* crystalline Os(acac)3, molecular crystal, P21/c, Z = 4 per primitive cell, hypothetical packing taken from the Ru analogue, ordered model of a disordered structure: PBE0-D4//rev-vdW-DF2 (remark: the same calculation in rev-vdW-DF2 missed its lab check on differences between like compounds) static sublimation energy without vibrational contributions 134.6 kJ/mol, Δ_subH at 298 K (approximated by static Δ_subE − 2RT) 129.7 kJ/mol, D4 vdW part of the vibrationless sublimation energy 141.9 kJ/mol
* the reaction Al(N(CH3)2)I* → AlI* + N(CH3)2* on Al-terminated θ-CuAl2(001): rev-vdW-DF2 (remark: this method puts whole depositions too far uphill) surface reaction energy ΔE, each adsorbate in its own cell 0.59 eV
* wurtzite AlN with Zn on 18.8% of the cation sites and compensating vacancies on 6.25% of the N sites, stress-free, one quasi-random Al39Zn9N45 cell: r2SCAN+rVV10 mass density 3.635 g/cc, effective polar phonon frequency normal to the c axis 643 cm^-1, ω_eff,∥ of the polar phonons (∥ c) 571 cm^-1
* an extra N atom in amorphous WSi2, in one cell, at the highest saddle of the easiest endless path, with nearby atoms Si 1.79, Si 1.83, W 2.13, W 2.16 Å away, without zero-point energy: PBEsol on rescaled r2SCAN geometries (remark: not checked against measurements; for H in metallic glasses such barriers are mostly above the measured ones; a learned potential made the glass) activation energy for permeation per atom relative to N2 gas 0.99 eV, diffusion activation energy 1.99 eV
* amorphous oxide with a metal composition of In:Ga:Zn = 4:1:1, O atom (bonded to 3 In and 1 Zn; 2.88 Å from the defect) at an O vacancy (charge +2; the missing O was bonded to 2 In and 1 Ga; nearest metals In at 2.1 Å, In at 2.2 Å, Ga at 2.2 Å, In at 3.2 Å and In at 3.9 Å): HSE06 on r2SCAN geometries (remark: such values missed their lab check; a learned potential made the glass) NQCC C_Q for ¹⁷O 3.44 MHz
* gas-phase dissociative ionization e⁻ + SiF2(OtBu) → SiF2 + OtBu⁺ (rearranged) + 2 e⁻: ωB97M-V//ωB97X-D3(BJ) (remark: not checked against measurements) thermochemical threshold Eth(0 K) 8.56 eV
* Si-N bond scission by aqueous HF in Si(NH2)3-NHSiH3 (a model cluster for Si3N4), explicit solvation by 3 further H2O, 1 mol dm⁻³ etchant, by an associative mechanism: B3LYP-D4/C-PCM (remark: this method missed its lab check; probably overstates the barrier, as another protonated group would leave first; ωB97M-V's Si-N barriers are far below those from measured etch rates) increase in Gibbs energy at 25 °C across the pair of points setting the barrier in ωB97M-V 58.3 kJ/mol
* HfF4 surface with (100) orientation, reaction HfBr4* → Hf vacancy + HfBr4(g) at a top Hf atom (originally bonded to 6 F), A = 1.52 nm² per surface cell: ωB97M-V//r2SCAN+rVV10 (remark: not checked against measurements; a state may be metastable) energy cost of releasing the etch product from the surface into the gas phase 2.07 eV
* the reaction AlF* + H* → Al* + HF* on Ru(0001): harmonic transition-state theory on rev-vdW-DF2 (remark: this method missed its lab check on barriers; only an estimate, as no saddle converged) log10 of the forward rate constant in s⁻¹ at 200 °C, per site at unit coverages -12.5, log10 of the forward rate constant in s⁻¹ at 300 °C, per site at unit coverages -7.7, log10 of the forward rate constant in s⁻¹ at 400 °C, per site at unit coverages -4.4, base-10 logarithm of the per-site reverse rate constant in s⁻¹ at 300 °C and unit coverages 13.1
* monoclinic (P21/c) Hf0.5Zr0.5O2 with Ga on 6.25% of the cation sites and compensating vacancies on 1.56% of the O sites, stress-free, one quasi-random Hf15Zr15Ga2O63 cell: HSE06 on r2SCAN+rVV10 geometries (remark: not checked against measurements) calculated energy band gap (counting any defect levels) 5.35 eV
* amorphous HfO2 with 6.7 OH per nm², reaction TiCl4 → TiCl3* + Cl*, 1.19 nm² cell: HSE06-D3(BJ)//r2SCAN+rVV10 (remark: r2SCAN+rVV10 missed its lab check on barriers; a lower path may exist; a proton moves first, over the path's highest saddle; one patch of a glass that a learned potential made) transition-state energy of a proton's move on adsorption (relative to the separated reactants) -1.54 eV
* isolated system of one neutral gallium atom and one neutral zirconium atom, lowest-energy spin-unrestricted solution found: scalar-relativistic PBE0 (remark: unlike r2SCAN's) net number of unpaired electrons at 2 Å 1